First-principles data

Task: estimate the HISS result for BaScAuSe₃ (P2₁/m, no. 11).
Answer: theoretical band gap 1.27 eV

Q: What does r2SCAN-L give for GdGa₂ (P6/mmm, no. 191)?
A: The density of states within about 0.2 eV of the Fermi energy is 0.420 states/eV per atom, the ⟨v_F⟩ is 5.650 10⁵ m/s, the near-E_F spin polarization is -9.84 % and the largest local spin magnetic moment μ_spin is 6.814 μ_B.

Task: estimate the rVV10 result for an isolated sheet of Hf₃TiTe₈ (R-3m, no. 166) (2 layers) (remark: doubtful).
Answer: density of states within about 0.2 eV of the Fermi energy 0.283 states/eV per atom

Task: estimate the HISS+SOC result for the (001) facet of RbTlAu₂I₄ (I222, no. 23) (4.3 Å film) (remark: doubtful: the result may owe much to the strain of another method's geometry).
Answer: VBM depth below vacuum 6.64 eV